First-principles data

r2SCAN + Landauer transport predicts that the rock-salt TaC(001) / bcc W(110) junction (layers listed bottom to top, 5:7 commensurate supercell, up to 0.3% strain, close-packed directions misaligned by 9° between successive crystals) (remark: this method missed its lab check on sharp joins of pure metals; an idealized interface) has a Sharvin-corrected specific resistance of 2.14 fΩ m², a mode-averaged reflection probability of electrons injected from the bottom TaC electrode of 67.1 %, a mean electron reflection probability for incidence from the upper W of 62.3 % and an area-normalized Landauer conductance of 0.3025 ×10¹⁵ S/m².

PBEsol + Landauer transport predicts that the rock-salt ZrN(001) / bcc W(110) junction (layers listed bottom to top, 4:6 commensurate supercell, up to 1.8% strain, close-packed directions misaligned by 11° between successive crystals) (remark: the same calculation in r2SCAN missed its lab check on sharp joins of pure metals; an idealized interface) has a Sharvin-corrected specific resistance of 2.71 fΩ m², a mode-averaged reflection probability of electrons injected from the bottom ZrN electrode of 74.7 %, a mean electron reflection probability for incidence from the upper W of 70.1 % and an area-normalized Landauer conductance of 0.2667 ×10¹⁵ S/m².

PBEsol + Landauer transport gives the hcp Ru(0001) / 3.5 B atoms per nm² / hcp Ru(0001) junction (listed from the bottom up, close-packed rows parallel) (remark: the same calculation in r2SCAN missed its lab check on sharp joins of pure metals; an idealized interface) a Sharvin-corrected specific resistance of 0.394 fΩ m², a mean electron reflectance of 40.0 % and an area-normalized Landauer conductance of 1.015 ×10¹⁵ S/m².

PBEsol + Landauer transport predicts that the MoP (50-52) twin boundary (WC type) (remark: the same calculation in r2SCAN missed its lab check on pure metals' clean boundaries; a lower structure may exist; may depend on the cell's size) has a Sharvin-corrected specific resistance of 2.71 fΩ m², a mean electron reflectance of 63.6 % and an area-normalized Landauer conductance of 0.2342 ×10¹⁵ S/m².

r2SCAN + Landauer transport predicts that the Σ13 (431)[-111] symmetric tilt grain boundary in bcc W (remark: this method missed its lab check; may not be converged) has a Sharvin-corrected specific resistance of 1.48 fΩ m², a mean electron reflectance of 55.0 % and an area-normalized Landauer conductance of 0.3709 ×10¹⁵ S/m².

PBEsol + Landauer transport gives the C54-TiSi2(001)/C54-TiSi2(001) interface containing N at an areal density of 6.8 × 10¹⁴ atoms/cm² (layers listed bottom to top, close-packed rows aligned, a < b < c setting) (remark: the same calculation in r2SCAN missed its lab check on sharp joins of pure metals; an idealized interface) a Sharvin-corrected specific resistance of 3.00 fΩ m², a mean electron reflectance of 61.6 % and an area-normalized Landauer conductance of 0.2052 ×10¹⁵ S/m².

LAK + Landauer transport gives the Σ9 (5 5 11)/(1 1 13) [1-10] asymmetric tilt boundary in an fcc copper bicrystal (remark: the same calculation in r2SCAN missed its lab check; may depend on the cell's size) a Sharvin-corrected specific resistance of 0.128 fΩ m², a mean electron reflection probability for incidence from the (5 5 11) grain of 13.2 %, a mean electron reflection probability for incidence from the (1 1 13) grain of 11.8 % and an area-normalized Landauer conductance of 0.9798 ×10¹⁵ S/m².

LDA + Landauer transport predicts that the hcp Ru(0001) / 14.7 O atoms per nm² / CsCl-type NiAl(110) junction (listed bottom to top, 13:7 surface-cell match, strain ≤ 1.1%, close-packed rows parallel) (remark: the same calculation in r2SCAN missed its lab check on sharp joins of pure metals; an idealized interface; its magnetic state is unsure; a lower structure may exist) has a Sharvin-corrected specific resistance of 2.70 fΩ m², an average electron reflection coefficient, incident from the bottom Ru of 83.0 %, a mean R for electrons entering the interface from the upper NiAl of 72.2 % and an area-normalized Landauer conductance of 0.2874 ×10¹⁵ S/m².

r2SCAN + Landauer transport gives the Σ3 (77-5)/(-1 -1 11)[1-10] asymmetric tilt grain boundary in fcc Ir (remark: this method missed its lab check; may not be converged) a Sharvin-corrected specific resistance of 0.487 fΩ m², a mean electron reflection probability for incidence from the (77-5) grain of 47.4 %, a mean electron reflection probability for incidence from the (-1 -1 11) grain of 50.4 % and an area-normalized Landauer conductance of 1.004 ×10¹⁵ S/m².

PBEsol + Landauer transport predicts that the extrinsic stacking fault on (1 1 1) with displacement vector 1/6[1 1 -2] on each of two planes in fcc Al (remark: the same calculation in r2SCAN missed its lab check) has a Sharvin-corrected specific resistance of 0.117 fΩ m², a mean electron reflectance of 14.7 % and an area-normalized Landauer conductance of 1.257 ×10¹⁵ S/m².

PBEsol + Landauer transport predicts that a Σ = 5 (210)/[001] symmetric tilt grain boundary of FCC Au (remark: the same calculation in r2SCAN missed its lab check) has a Sharvin-corrected specific resistance of 0.280 fΩ m², a mean electron reflectance of 20.0 % and an area-normalized Landauer conductance of 0.7153 ×10¹⁵ S/m².

PBEsol + Landauer transport gives the fcc Ir(111) / 4 atomic planes of Mo2N (fcc metal with ordered N in half of its octahedral holes)(001) / fcc Ir(111) junction (layers given from bottom to top, coincidence supercell of 17:6:17 surface cells, strain ≤ 2.1%, close-packed directions rotated by 4° then 4° from one crystal to the next, both leads in the same orientation) (remark: the same calculation in r2SCAN missed its lab check on sharp joins of pure metals; an idealized interface; a layer is distorted or partly rebuilt; a lower structure may exist) a Sharvin-corrected specific resistance of 2.67 fΩ m², a mean electron reflectance of 83.6 % and an area-normalized Landauer conductance of 0.3135 ×10¹⁵ S/m².

r2SCAN + Landauer transport gives an hcp Ru(0001) interlayer of 4 atomic planes between fcc Ir(111) leads (stacked bottom to top, max. strain 0.4%, parallel close-packed directions, aligned electrodes) (remark: this method missed its lab check on sharp joins of pure metals; an idealized interface) a Sharvin-corrected specific resistance of 0.381 fΩ m², a mean electron reflectance of 41.7 % and an area-normalized Landauer conductance of 1.094 ×10¹⁵ S/m².

r2SCAN + Landauer transport predicts that the asymmetric 48.2° grain boundary (5 -7 1)/(-1 -1 1) (Σ15) in CsCl-type RuAl (remark: this method missed its lab check on pure metals' clean boundaries; a form of nearly equal energy has another resistance) has a Sharvin-corrected specific resistance of 1.45 fΩ m², a mean electron reflection probability for incidence from the (5 -7 1) grain of 66.2 %, a mean electron reflection probability for incidence from the (-1 -1 1) grain of 67.0 % and an area-normalized Landauer conductance of 0.4589 ×10¹⁵ S/m².

r2SCAN + Landauer transport predicts that the a fault with a vector of about [0.43 -0.36 0.5], which began as the Al-rich antiphase boundary on (2 1 0) with displacement vector 1/2[1 -1 1] in CsCl-type IrAl (remark: this method missed its lab check on pure metals' clean boundaries; it slid to another displacement vector as it relaxed) has a Sharvin-corrected specific resistance of 4.61 fΩ m², a mean electron reflectance of 59.0 % and an area-normalized Landauer conductance of 0.1280 ×10¹⁵ S/m².

r2SCAN + Landauer transport predicts that the hcp Ru(0001) / about 20 Å of melt-quenched TaN / hcp Ru(0001) junction (the lowest in energy of 3 small samples, listed from the bottom up, close-packed rows parallel) (remark: this method missed its lab check on sharp joins of pure metals; a learned potential made the glass) has a Sharvin-corrected specific resistance of 6.82 fΩ m², a mean electron reflectance of 92.0 % and an area-normalized Landauer conductance of 0.1350 ×10¹⁵ S/m².

LAK + Landauer transport gives the fcc iridium (111) junction with a 4-atomic-plane rock-salt TiC(001) liner (bottom-up layer order, 16:11:16 surface meshes in the common cell, largest strain 1.3%, in-plane misorientation of close-packed rows 4° between layers 1 and 2 and 4° between layers 2 and 3, twinned electrodes) (remark: the same calculation in r2SCAN missed its lab check on sharp joins of pure metals; an idealized interface; a lower structure may exist) a Sharvin-corrected specific resistance of 2.87 fΩ m², a mean electron reflectance of 84.2 % and an area-normalized Landauer conductance of 0.2930 ×10¹⁵ S/m².

r2SCAN + Landauer transport predicts that the asymmetric 33.6° grain boundary (-2 -13 5)/(-3 -3 2) (Σ33) in bcc Mo (remark: this method missed its lab check) has a Sharvin-corrected specific resistance of 0.838 fΩ m², a mean electron reflection probability for incidence from the (-2 -13 5) grain of 50.8 %, a mean electron reflection probability for incidence from the (-3 -3 2) grain of 50.1 % and an area-normalized Landauer conductance of 0.6017 ×10¹⁵ S/m².

r2SCAN + Landauer transport predicts that 3 O atoms/nm² at the interface between MnP-type PtSi(010) and MnP-type PtSi(010) (layers listed bottom to top, close-packed directions aligned) (remark: this method missed its lab check on sharp joins of pure metals; an idealized interface; a lower structure may exist) has a Sharvin-corrected specific resistance of 2.36 fΩ m², a mean electron reflectance of 50.3 % and an area-normalized Landauer conductance of 0.2133 ×10¹⁵ S/m².

PBEsol+SOC + Landauer transport predicts that the CsCl-type IrAl(110) / C11b WSi2(110) junction (layers listed bottom to top, 11:8 commensurate supercell, up to 1.9% strain, close-packed directions misaligned by 13° between successive crystals) (remark: the same calculation in r2SCAN missed its lab check on sharp joins of pure metals; an idealized interface; sensitive to the cell, as the crystal has few channels) has a Sharvin-corrected specific resistance of 20.4 fΩ m², a mode-averaged reflection probability of electrons injected from the bottom IrAl electrode of 87.7 %, a mean R for electrons entering the interface from the upper WSi2 of 69.8 % and an area-normalized Landauer conductance of 0.03853 ×10¹⁵ S/m².

PBEsol + Landauer transport predicts that 12.1 N atoms/nm² at the interface between CsCl-type NiAl(110) and CsCl-type NiAl(110) (layers listed bottom to top, close-packed directions aligned) (remark: the same calculation in r2SCAN missed its lab check on sharp joins of pure metals; an idealized interface; its magnetic state is unsure; a lower structure may exist) has a Sharvin-corrected specific resistance of 3.06 fΩ m², a mean electron reflectance of 75.9 % and an area-normalized Landauer conductance of 0.2482 ×10¹⁵ S/m².

LAK + Landauer transport gives the Σ53 (6-41)[11-2] symmetric tilt grain boundary in bcc Ta (remark: the same calculation in r2SCAN missed its lab check; may depend on the cell's size) a Sharvin-corrected specific resistance of 1.21 fΩ m², a mean electron reflectance of 66.6 % and an area-normalized Landauer conductance of 0.5488 ×10¹⁵ S/m².

LAK + Landauer transport gives the L12 Al3Sc(111) / C11b MoSi2(110) junction (layers listed bottom to top, 4:7 commensurate supercell, up to 1.8% strain, close-packed directions misaligned by 10° between successive crystals) (remark: the same calculation in r2SCAN missed its lab check on sharp joins of pure metals; an idealized interface; sensitive to the cell, as the crystal has few channels) a Sharvin-corrected specific resistance of 10.1 fΩ m², a mode-averaged reflection probability of electrons injected from the bottom Al3Sc electrode of 88.2 %, a mean R for electrons entering the interface from the upper MoSi2 of 39.4 % and an area-normalized Landauer conductance of 0.06331 ×10¹⁵ S/m².

PBEsol + Landauer transport gives the metal/barrier/metal stack of bcc Mo(110), 15 atomic planes of Ta-terminated NaCl-structure TaN(111), and bcc Mo(110) (bottom layer first, near-coincidence cell with 6, 5 and 6 surface unit cells, strain no more than 0.9%, twist angles between neighbouring crystals' close-packed directions θ_1 = 19°, θ_2 = 19°) (remark: the same calculation in r2SCAN missed its lab check on sharp joins of pure metals; an idealized interface; a layer is distorted or partly rebuilt) a Sharvin-corrected specific resistance of 2.72 fΩ m², a mean electron reflectance of 76.9 % and an area-normalized Landauer conductance of 0.2825 ×10¹⁵ S/m².